DFT results

HSE03 predicts that tetragonal Al3Co2Ir (#123) has a net magnetic moment μ of 0.21 μB/atom.